Computed values

1. Hf4SnC2Se [P-6m2, #187], (11-20) surface, thickness t = 6.7 Å: DFT-HSE06 calculated E_gap 0.00 eV
2. ordered ZnS0.25Se0.75 [P-43m, #215], As substituting for S (As_S), 1 in every 4 substituted: DFT-r2SCAN lattice parameter along the a axis 5.610 angstrom, average distance from the impurity site to the 4 nearest atoms 2.391 angstrom, relative variation of the volume per atom 0.738 %
3. monoclinic double perovskite Sr2ScNbO6, (010) surface, thickness t = 11.4 Å: optPBE-vdW ionisation energy 5.99 eV
4. Sr2Pt4Ga3Sn [P-4m2, #115]: DFT-PBEsol density of states within about 0.4 eV of the Fermi energy 0.497 states/eV per atom